Simulation summary

formula; method; remark; result
Zr6FeAl2 on SiGe(110); r2SCAN with HSE06 band edges; this method failed its lab check; "n-type barrier height 0.58 eV; p-type barrier height 0.46 eV"
Pt₃Sb/amorphous Al₂O₃; r²SCAN; a learned potential made the glass; "Φ_m,vac (separated metal slab) 4.702 eV; unrelaxed W_sep 0.347 J m⁻²"
Bi (0001) (R-3m) on top of MnSe (100) (Fm-3m); r2SCAN+rVV10; this method failed a lab check: work of separation; W_sep 0.44 J m⁻²
Lu₃Si₅/InP (110) metal-semiconductor junction; r2SCAN with HSE06 band edges; "this method failed a lab check: a barrier's change between two contacts on one III–V crystal; this method failed a lab check: a barrier's change between two nitrides or other such compounds on Si or Ge"; "n-type barrier height 0.01 eV; p-type barrier height 1.33 eV"